Computed values

r²SCAN+rVV10 predicts that Rb2TaSeCl5 (space group I4mm) has a m<sub>h</sub>* (ab plane) of 2.1 m_0 and a hole effective mass along the c axis of 0.91 m_0.
r2SCAN gives Tm2Ni2Sn (space group P4/mbm) a DOS at E<sub>F</sub> of 0.54 per eV per atom.
r2SCAN predicts that Fe<sub>2</sub>AlGe (space group #123) has a shortest Fe–Ge bond length of 2.48 Å and a shortest Fe–Al bond length of 2.55 Å.
r2SCAN predicts that Heusler PrCu2In has an average Bader volume of Pr of 19.7 Å3, an average Bader volume of Cu of 17.7 Å3 and an average Bader volume of In of 22.7 Å3.
r2SCAN gives CaPtSi (space group #14) a single-crystal elastic constant C44 of 39.6 GPa, a single-crystal elastic constant C55 of 49.3 GPa, a single-crystal elastic constant C66 of 33.7 GPa, a single-crystal elastic constant C15 of -6.9 GPa, a single-crystal elastic constant C25 of 5.1 GPa and a single-crystal elastic constant C35 of -9.4 GPa.
r2SCAN predicts that Cu3(AsF6)F6 (space group Im-3m) has an average Bader volume of Cu of 8.0 Å3, an average Bader volume of As of 5.0 Å3 and an average Bader volume of F of 14.5 Å3.
r²SCAN + SOC predicts that SrPbBr<sub>4</sub> (space group #12) has a spin-splitting energy ΔE (VB) of 0.00 meV, a coefficient α of the SOC-induced valence-band spin splitting of 0.00 eV Å, a conduction-band spin splitting of 0.00 meV and a conduction-band spin-splitting constant α of 0.00 eV Å.
r2SCAN gives La<sub>2</sub>ZrTiIr<sub>2</sub> (space group #72) a ΔH<sub>f</sub> of -0.7 eV per atom.
r2SCAN predicts that Mg<sub>2</sub>ZnAl (space group #8) has a CIELAB lightness of 95, an a* value of 0.00, a b* of 0.00 and a C* (CIELAB color) of 0.00.
r²SCAN+rVV10 gives C<sub>26</sub>H<sub>26</sub>BrN<sub>3</sub>O<sub>3</sub> (space group #1) a ΔH<sub>f</sub> of -0.1 eV per atom.
r²SCAN+U gives SrCrF<sub>6</sub> (space group #148) a linear pressure coefficient of E<sub>g</sub> of -47.1 meV/GPa, a calculated ∂E<sub>g</sub>/∂(ln V) of 0.59 eV, a calculated volume deformation potential of the minimum direct band gap of 0.31 eV, a d(log moment)/d(log volume) of 0.01 and a B of 12.6 GPa.
HSE06 predicts that FeSeO<sub>4</sub> (space group #63) has a calculated energy band gap of 2.6 eV.